{"formula": "orthorhombic MnAl6(110) slab", "sg": "Cmcm", "case": "top layer Al, then 2 Al", "xc": "r²SCAN", "site-projected magnetic moment of the outermost Mn atoms [μB]": 2.30}
{"formula": "tetragonal iron(II) aluminate(001) slab", "sg": "I41/amd", "case": "top layer half a plane of Fe, then 2 O", "xc": "r2SCAN+U", "site-projected magnetic moment of the outermost Fe atoms [μB]": 3.36}
{"formula": "orthorhombic CaFe3O5(130) slab", "sg": "Cmcm", "case": "top layer CaO, then 2 O", "xc": "r2SCAN+U", "site-projected magnetic moment of the outermost Fe atoms [μB]": 3.84}
{"formula": "monoclinic CaWF5(10-2) slab", "sg": "C2/c", "case": "top layer F, then CaWF3", "xc": "r2SCAN+U", "site-projected magnetic moment of the outermost W atoms [μB]": 1.34}
{"formula": "monoclinic GdMoO4Cl(110) slab", "sg": "C2/m", "case": "top layer Cl, then O", "xc": "r²SCAN", "site-projected magnetic moment of the outermost Gd atoms [μB]": 6.86}
{"formula": "orthorhombic Bi3FeO6(100) slab", "sg": "Cmc21", "case": "top layer Bi, then O", "xc": "r2SCAN+U", "site-projected magnetic moment of the outermost Fe atoms [μB]": 3.82}
{"formula": "rhombohedral InCrF6(10-14) slab", "sg": "R-3", "case": "top layer F, then F and InCrF2", "xc": "r2SCAN+U", "site-projected magnetic moment of the outermost Cr atoms [μB]": 2.26}
{"formula": "monoclinic Co3Ni8(010) slab", "sg": "C2/m", "case": "top layer Co3Ni8, then Co3Ni8", "xc": "r²SCAN", "site-projected magnetic moment of the outermost Ni atoms [μB]": 0.85, "site-projected magnetic moment of the outermost Co atoms [μB]": 2.14}